1. Y3GeO7 (space group C2221): r2SCAN meta-GGA average electron effective mass 5.30 m₀
2. C$_{12}$H$_{17}$NO$_7$ (space group C2): r2SCAN+rVV10 average electron effective mass 10.00 m₀
3. Tl2Cu2PuS4 (space group C2/m): r2SCAN meta-GGA average electron effective mass 5.30 m₀
4. C$_{20}$H$_{14}$O$_4$ (space group P-1): r2SCAN+rVV10 average electron effective mass 6.20 m₀
5. Cs$_2$LiNbS$_4$ (space group P-1): r2SCAN+rVV10 average electron effective mass 2.30 m₀
6. K(IF$_5$)$_2$(HF$_2$) (space group I4/mcm): r2SCAN meta-GGA average electron effective mass 1.90 m₀
7. Li$_2$NiW$_2$O$_8$ (space group P-1): r2SCAN+U average electron effective mass 5.90 m₀
8. Rb$_2$Sr$_2$NpO$_6$ (space group C2/m): r2SCAN meta-GGA average electron effective mass 26.00 m₀
9. TlFe(SeO$_4$)$_2$ (space group R-3): r2SCAN+U average electron effective mass 13.00 m₀
10. LiPb$_2$InBr$_6$ (space group R3): r2SCAN+rVV10 average electron effective mass 0.95 m₀
11. C$_{14}$H$_{14}$Cl$_2$N$_4$Pb (space group P2/c): r2SCAN+rVV10 average electron effective mass 16.00 m₀
12. RbAg$_3$TiSe$_4$ (space group P-43m): r2SCAN+rVV10 average electron effective mass 0.60 m₀
13. CuScSnSe$_3$ (space group Cmcm): r2SCAN meta-GGA average electron effective mass 0.58 m₀
14. Cs$_2$ReI$_5$Br (space group I4mm): r2SCAN+rVV10 average electron effective mass 1.50 m₀
15. C$_3$H$_7$KN$_8$O$_4$ (space group P-1): r2SCAN+rVV10 average electron effective mass 24.00 m₀
16. EuGeS$_3$ (space group P-1): r2SCAN+rVV10 average electron effective mass 1.70 m₀